crystal, symmetry, system, functional, remark, result
amorphous SiO2 capacitor with W(110) electrodes and 1.8 excess O atoms per nm², -, W atom (bonded to 1 O at 2.02 Å and 10 W at 2.67 to 3.21 Å; bonded to the added O; 4.4 Å into the electrode from the electrode's other outer plane) at interstitial O (3.6 Å into the electrode from the electrode's outer plane) in a stack, r2SCAN, "one small model of the interface; the stack has a lower, rebuilt form", Bader charge of W (ground state) 0.29 e
amorphous InGaZnO4 surface with OH at an areal density of 6.9 nm⁻², -, "W atom (in a molecule with no bond to the surface; bonded to 6 C) of intact adsorbed W(CO)6, adsorption density 0.86 nm⁻²", r2SCAN on r2SCAN+rVV10 geometries, "one small patch, and a learned potential made the glass; the surface is metastable, as it has a lower form", "Bader charge of W (ground state) 1.57 e; Bader charge of W (with the core hole, counting its charge) 1.32 e; adsorbate's gain of Bader electrons with the core hole (which overstates the charge transfer) 0.06"
"hydroxylated monoclinic HfO2(-111) surface (2.3 terminal OH/nm², 2.3 bridging OH/nm²)", -, "W atom (bonded to 6 Cl, and to O of the surface) of intact adsorbed WCl6, adsorption density 0.76 nm⁻²", r2SCAN on r2SCAN+rVV10 geometries, "at best metastable, as a reacted form is lower; a bond of the surface opens; less sure, as electrons probably drifted into a level that the hole pulls down", "Bader charge of W (with the core hole, counting its charge) 2.14 e; adsorbate's gain of Bader electrons with the core hole (which overstates the charge transfer) 0.45"
bare W(110) slab, -, "surface W atom (bonded to H and 10 W, and to C of the adsorbate; level with the adsorbate-free surface's top heavy atom; one of 2 alike) beside the adsorbed product of the step AlMe2(OiPr) → AlMe(OiPr)* + Me*, adsorption density 0.88 nm⁻²", r2SCAN on r2SCAN+rVV10 geometries, the product may have lower forms, "Bader charge of W (ground state) 0.13 e; Bader charge of W (with the core hole, counting its charge) -0.45 e"
TiC, Fm-3m, interstitial W diffusion, r2SCAN, -, Bader charge of W (in the lowest state) 1.89 e
Pd2Si, P-62m, interstitial W diffusion, r2SCAN, -, Bader charge of W (in the lowest state) 0.54 e; magnetic moment of W (in the lowest state) 0 μB; relaxation volume (in the lowest state) 21.0 Å³; shortest W-Si distance (in the lowest state) 2.47 Å; shortest W-Pd distance (in the lowest state) 2.82 Å
ordered Hf0.5Zr0.5O2, Pc, "W-Si pair (W_Hf–Si_Hf), polar orthorhombic phase, Hf and Zr in alternate (001) planes, charge +2, atom: W with 7 O at 1.85 to 2.25 Å, part of the defect", r2SCAN, -, Bader charge of W (ground state) 3.07 e
single interstitial W atom in a-Si3N4, -, "charge q = +1, average of all cells", r2SCAN, a learned potential made the glass; the guest binds to a flaw of the glass in some cells, Bader charge of W (at the start of migration) 1.07 e; net spin moment (at the start of migration) 1.5 μB; distance from W to its nearest atom (at the start of migration) 2.02 Å; strain energy of the glass (at the start of migration) 5.06 eV